Q: What does HSE06 give for O substituting for N (site 3 of 3) in In4AlN5 (I-4m2) (1 in 25)?
A: The computed widest gap near the Fermi level is 0.781 eV and the computed gap between filled and empty levels is 0.000 eV.

Task: estimate the DD-r²SCANH result for Rb₃GaF₆ (P-1).
Answer: computed widest gap near the Fermi level 11.94 eV and computed gap between filled and empty levels 11.94 eV

Task: estimate the HSE06 result for Cu_Ge in ilmenite-type ZnGeO₃ (R-3) (1 out of 8) (remark: doubtful: the run may have ended in a false, metastable or unconverged electronic or spin state).
Answer: computed widest gap near the Fermi level 1.863 eV and computed gap between filled and empty levels 0.000 eV

Task: estimate the HSE06 result for neutral Va_Se (site 2 of 2) in La₄Cu₄O₄SSe₃ (P4mm) (supercell of 32 atoms).
Answer: computed widest gap near the Fermi level 1.996 eV and computed gap between filled and empty levels 1.996 eV